Simulation summary

Calculations on orthorhombic Cd3 S1 Te2 [Imm2] (-3% biaxial strain in the (001) plane, other dimensions held) with PET-OMAD-S+D3(BJ) (machine-learned potential) yield a min. optical phonon freq. at Γ (imag. as negative) of 14.53 cm⁻¹.
With DFT-PBEsol, we obtain for trigonal Al1 As2 Ga5 Sb4 [P3m1] a min. optical phonon freq. at Γ (imag. as negative) of 30.30 cm⁻¹.